Simulation summary

compound, space group, system, theory, result
GeSb4Te4, #164, "(10-10) surface plane, terminated by half a layer of GeTe2 over Sb2Te", r²SCAN+rVV10, outer atoms move out from slab middle (Ge) -0.32 Å; outer atoms move out from slab middle (Te) 0.06 Å
CuMg2GaS4, #121, "(101) surface plane, terminated by half a layer of Cu over S", DFT (r2SCAN), outer atoms move out from slab middle (Cu) -0.97 Å
NaCdVO4, #63, "(110) surface plane, terminated by O over V, Na and 2 O", DFT (r2SCAN), outer atoms move out from slab middle (O) -0.23 Å
WCo3, #59, "(010) surface plane, terminated by half a layer of Co over WCo", DFT (r2SCAN), outer atoms move out from slab middle (Co) -0.06 Å
sodium hydrogen selenate, #14, "(011) surface plane, terminated by O over O and O", DFT (r2SCAN), outer atoms move out from slab middle (O) -0.01 Å
Ba4PtTi2O10, #64, "(100) surface plane, terminated by half a layer of O over 2 O and Ba4PtTi2O4", DFT (r2SCAN), outer atoms move out from slab middle (O) -0.35 Å
SrPdAgGe2, #119, "(001) surface plane, terminated by half a layer of Sr over Ge", DFT (r2SCAN), outer atoms move out from slab middle (Sr) -0.35 Å
shandite Rh3Sn2S2, #166, "(0001) surface plane, terminated by half a layer of Sn over S", DFT (r2SCAN), outer atoms move out from slab middle (Sn) -0.02 Å
Ag5VS4F2, Amm2, "(010) surface, ending in Ag2F over S", DFT (r2SCAN), outer atoms move out from slab middle (F) -0.30 Å; outer atoms move out from slab middle (Ag) -0.84 Å
K3Ag2F7, Ccce, "(001) surface, ending in 2 F over K3Ag2F3", DFT (r2SCAN), outer atoms move out from slab middle (F) -0.35 Å
NiNb3Se6, #182, "(10-10) surface plane, terminated by half a layer of Nb2Se4 over NiNb2Se4", DFT (r2SCAN), outer atoms move out from slab middle (Nb) -1.57 Å
jeppeite (potassium hexatitanate), -, "(20-1) surface plane, terminated by K (out of KO) over O, O (out of KO) and Ti", DFT (r2SCAN), outer atoms move out from slab middle (K) -0.14 Å
Y6PtSe5, #12, "(010) surface plane, terminated by Se over Se and 2 Y", DFT (r2SCAN), outer atoms move out from slab middle (Se) 0.00 Å
C8H11NO7, P-1, "(10-1) surface, ending in H2O over H2C2O", r²SCAN+rVV10, outer atoms move out from slab middle (H) -0.02 Å; outer atoms move out from slab middle (O) -0.04 Å
BaMnSb2, #139, "(101) surface plane, terminated by half a layer of Sb over Sb and Mn", r²SCAN+rVV10, outer atoms move out from slab middle (Sb) -0.05 Å
CuAlO(AsO4), #14, "(10-2) surface plane, terminated by O over O", DFT (r2SCAN), outer atoms move out from slab middle (O) 0.24 Å
KCuAlF6, #62, "(010) surface plane, terminated by half a layer of F over half a layer of AlF2, half a layer of F and KCuF2", DFT (r2SCAN), outer atoms move out from slab middle (F) 0.69 Å
B2 MnZn, -, "(111) surface plane, terminated by half a layer of Zn over Mn", DFT (r2SCAN), outer atoms move out from slab middle (Zn) -0.21 Å
AgIrSbO6, #163, "(10-12) surface plane, terminated by 2 O over 2 O and IrSb", DFT (r2SCAN), outer atoms move out from slab middle (O) -0.06 Å
In(SeO3)(OH), P-1, "(001) surface, ending in 2 O over Se", DFT (r2SCAN), outer atoms move out from slab middle (O) -0.02 Å
anti-Ruddlesden-Popper Ca4P2O, -, "(001) surface plane, terminated by Ca over P", DFT (r2SCAN), outer atoms move out from slab middle (Ca) -0.09 Å
CoPt7, #225, "(110) surface plane, terminated by half a layer of Pt over CoPt3", DFT (r2SCAN), outer atoms move out from slab middle (Pt) -0.22 Å
CaBi2RhO6, #14, "(010) surface plane, terminated by half a layer of O over O, BiO, CaRh, BiO, O, 2 O and O", DFT (r2SCAN), outer atoms move out from slab middle (O) -0.94 Å
CaTi2F10, #5, "(100) surface plane, terminated by 2 F over CaTi2F6", DFT (r2SCAN), outer atoms move out from slab middle (F) 0.02 Å